Calculated properties

Crystal; Symmetry; System; Functional; Remark; Result
Ni9As8 (111) surface; Fm-3m, No. 225; non-spin-polarized; r²SCAN+rVV10; -; surface energy 1.27 J/m2
ErCoSi (101) surface; Pnma, No. 62; -; RPBE; -; adsorption energy of whole N2 in RPBE -0.98 eV
Mo2Ga3; P4/mbm; -; DFT-r2SCAN; -; "density 8.82 g/cm³; energy above competing phases 297 meV/atom; cohesive energy 3.83 eV/atom; states at Fermi level 0.71 per eV per atom"
Y4Ga2O9 (20-1) surface; P21/c, No. 14; -; DFT-r2SCAN; -; ionization energy 5.52 eV
SrHfSiO5; C2/c, No. 15; -; DFT-HSE06; -; theoretical least direct gap 6.52 eV
γ''-NbNi3 (112) surface; -; non-spin-polarized; DFT-r2SCAN; -; work function 4.80 eV
Pd3Cu; I4/mmm, No. 139; -; DFT-r2SCAN; the magnetic order is undecided; "largest atomic moment 0.21 μB; magnetisation 0.11 T; size of the spin polarisation at Fermi level 13 %; lead of parallel spins over the best other order 1 meV per magnetic atom"
BaThS3; Pnma, No. 62; -; DFT-r2SCAN; -; bulk modulus 59 GPa
KCuSnTe2; Pnma, No. 62; -; DFT-r2SCAN; -; net magnetic moment 0.00 μB/atom
Tl3SbTeS2 (110) surface; Cm, No. 8; -; r²SCAN+rVV10; -; "semilocal ionisation energy 4.43 eV; semilocal electron affinity 3.57 eV"
LiCaBiMoO6; Pna21, No. 33; -; HSEsol; -; "theoretical least direct gap 4.23 eV; theoretical band gap with spin-orbit coupling 4.03 eV; density 5.00 g/cm³; energy above competing phases 29 meV/atom"
La4Zn3O4TeSe2S2; I-4m2, No. 119; -; HSEsol; -; theoretical band gap 2.07 eV